{"formula": "1T-SiTe₂", "case": "point defect Cu_Si, 1 in 9", "xc": "PBEsol+SOC", "N(E) within ~0.4 eV of EF [states/eV per atom]": 0.456}
{"formula": "Ba₂V₂Ni₂AsP₃", "sg": "C2, No. 5", "xc": "r²SCAN", "magnetic moment [μB per atom]": 0.21}